First-principles data

Q: What does HSE06 give for tetragonal SrCoZnGa2 (P4/mmm)?
A: The density of states within about 0.2 eV of the Fermi level is 0.537 states/eV per atom.

Q: What does HSE06 give for trigonal Si2Se3 (P-31m) (on the lattice of Si2Te3)?
A: The computed band gap is 0.00 eV.

Q: What does HSE06 give for Lu4GeAsSe2 (P2/m)?
A: The computed band gap is 0.00 eV.

Task: estimate the PBEsol result for A15 Cr3Rh (Pm-3n) (+3% shear strain between [110] and [001]).
Answer: density of states within about 0.2 eV of the Fermi level 1.590 states/eV per atom, energy relative to the unstrained cell 2.768 meV/atom and shear stress 2.414 GPa